First-principles data

Formula, Symmetry, Case, Functional, Remark, K_0 [GPa], measured
Cu3Fe, "P4/mmm, #123", -, PET-OMat-S (machine-learned potential), doubtful, 131, -
B2CoFe3, "Fmm2, #42", -, PET-OMat-S (machine-learned potential), -, 237, -
fcc gold, -, -, revPBE, -, 126, bulk modulus = 173.2 GPa (300 K)
Ge3Si7, "R3m, #160", -, PET-OMAD-S (machine-learned potential), -, 81, -
MoCo3Si8, Cmmm, -, SevenNet-0 (machine-learned potential), doubtful: it relaxed to a cell whose proportions differ from the given one's by over 8%, 172, -
AlInN3Sc, "P3m1, #156", -, MACE-MPA-0 (machine-learned potential), -, 205, -
NiSb3Sc5, "P6_3/mcm, #193", -, MACE-MPA-0 (machine-learned potential), -, 69, -
Al2MnPb2Re, "P-4m2, #115", -, PET-OMat-S (machine-learned potential), -, 73, -
TaNb4P5, P-6m2, -, PET-OMat-S (machine-learned potential), -, 187, -
Hg3SeTe2, I-4m2, on the lattice of Cd3SeTe2, DFT (PBEsol), -, 48, -
1T-stannic selenide, -, -, rev-vdW-DF2, -, 32, -
Ru2TaTi, "P4/mmm, #123", -, DFT (PBEsol), -, 252, -
Ga3Al2N3As2, R3m, -, MACE-MPA-0 (machine-learned potential), -, 93, -
TaNb2Ru3, P4/mmm, -, SevenNet-0 (machine-learned potential), -, 216, -
GaO3Sc, "Pm-3m, #221", -, optB88-vdW, -, 192, -
CoNiF4, Cmmm, -, PET-OMat-S (machine-learned potential), -, 105, -